DFT results

Compound & Symmetry & Theory & Calculated VBM–CBM gap [eV] \\
\hline
AlCa$_3$Na$_3$Sb$_4$ & P6$_3$mc & HSE06+D3 & 0.8 \\